{"compound": "VFeBi", "space_group": "F-43m", "method": "PBEsol", "computed max. energy gap near EF [eV]": 0.332, "computed electronic gap between occupied and empty levels [eV]": 0.332}